MnCr3Al4B4 (Cm) was studied in DFT (PBEsol), where its atomic volume equals 11.2 Å³/atom.

Within HSEsol, the (010) surface of La6CuSe5 (C2/m, monoclinic) (6.4 Å thick layer) (remark: doubtful: it includes the strain energy of another functional's geometry) is found to have a specific surface energy of 0.98 J/m².

Pd3NiSiGe3 (Pm) was studied in DFT (PBEsol), where its formation energy per atom equals -0.49 eV/atom.

Within GAM, the (10-10) surface of LaNiIn (P-62m, hexagonal) (6.4 Å thick layer) is found to have a theoretical energy gap of 0.00 eV.

Within r2SCAN meta-GGA, the neutral Vac(Co) defect (next to 8 Co and 4 Nb) in TiTaNbCo9 (P4mm, tetragonal) (simulation box of 48 atoms) is found to have an electronic density of states near the Fermi level (within about 0.4 eV) of 0.988 states/eV per atom.

Pb substituting for Ga (site 1 of 2) in MnGa2S4 (I-4) (1 in 10) was studied in DFT (PBEsol), where its substitution energy E_sub equals 1.70 eV.

The (110) surface of CaMgAgGa (F-43m, cubic) (9.8 Å thick layer) was studied in DFT (PBEsol) (remark: doubtful), where its electronic density of states near the Fermi level (within about 0.2 eV) equals 0.398 states/eV per atom.

The neutral Vac(Cd) defect (site 2 of 3) in Cd3Hg3SeTe5 (P3m1, trigonal) (36-atom supercell, elemental reference states) was studied in AM05 (remark: doubtful: it includes the strain energy of another functional's geometry), where its defect formation energy equals 2.40 eV.

Within HSE06 hybrid DFT, the (0001) surface of Ti3Mo2 (R-3m, rhombohedral) (18.3 Å thick layer) (remark: doubtful: it includes the strain energy of another functional's geometry) is found to have a specific surface energy of 2.57 J/m².

The Pb(Sc) defect (next to 5 Bi and 1 Sb) in Sc4SbBi3 (P2/c, monoclinic) (6.25% Pb doping) was studied in DFT (PBEsol), where its electronic density of states near the Fermi level (within about 0.4 eV) equals 0.251 states/eV per atom.

The neutral Fe(Al) defect (next to 10 Fe) in Fe10GaAl5 (C2, monoclinic) (32-atom supercell, elemental reference states) was studied in SevenNet-l3i5 (machine-learned potential), where its defect formation energy equals 0.84 eV.

The (110) surface of WO2 (Fm-3m) (6.9 Å film) was studied in r2SCAN meta-GGA, where its electronic density of states near the Fermi level (within about 0.2 eV) equals 0.657 states/eV per atom.

Within PET-OMat-S (machine-learned potential), CaZnPtGe2 (I-4m2, tetragonal) is found to have a C44 of 14.83 GPa, a polycrystalline Poisson's ratio ν (Hill average) of 0.379, a v_L (polycrystal) of 3.656 km s⁻¹, a S-wave velocity of the polycrystalline material of 1.616 km s⁻¹ and a Debye temperature from elastic wave velocities of 202.9 K.

Within r2SCAN meta-GGA, the Fe(Cu) defect in TiCu2Al (P63/mmc, hexagonal) (1 out of 16) is found to have a lattice parameter a of 4.099 Å, a c lattice constant of 7.592 Å, a mean distance between the dopant and its 11 nearest neighbours of 2.554 Å and a volumetric strain based on volume per atom of -0.321 %.

The Nb(Al) defect in aluminum nitride (1 out of 24) was studied in PET-OMat-S+D3(BJ) (machine-learned potential), where its substitution energy E_sub equals 3.74 eV.

Within HISS, the (010) surface of TiVO4 (P21/m, monoclinic) (3.7 Å thick layer) is found to have a magnetic moment per atom of 0.17 μB per atom.